Calculated properties

As2 P2 Zn4 Zr1 in #123, neutral P on the Zn site (P_Zn), 36-atom supercell, referenced to the pure elements | PET-OMAD-S (machine-learned potential) | E_form 0.7 eV
HfTi2VO8 in P2/m, neutral O vacancy (next to 2 Ti and 1 V), 24-atom cell, from the pure elements | GGA-PBEsol | E_form 4.6 eV
Li2LuIn in Fm-3m, neutral In-on-Li antisite, 32-atom cell, from the pure elements | optB88-vdW | E_form 0.2 eV
Si3 Sn1 in #115, neutral Li in an interstitial position (Li_i), (001) biaxial strain ε = +1.6%, 32-atom cell, Si-rich limit | GGA-PBE | E_form 0.0 eV
InGa5N6 in Cm, neutral In-on-Ga antisite (site 5 of 5), 36-atom cell, from the pure elements | PBEsol+D3(BJ) (remark: doubtful: it includes the strain energy of another functional's geometry) | E_form 1.5 eV
Cu2 Ga2 S1 Se3 in #5, neutral S vacancy (V_S), 32-atom supercell, referenced to the pure elements | GGA-PBE | E_form 2.5 eV
Mg2 O3 Zn1 in #10, neutral Zn on the Mg site (Zn_Mg) (site 3 of 3), 48-atom supercell, referenced to the pure elements | GGA-PBEsol | E_form 2.9 eV
MgHgZnTe3 in P3m1, neutral Te-on-Zn antisite, 24-atom cell, from the pure elements | GGA-PBEsol (remark: doubtful) | E_form 2.2 eV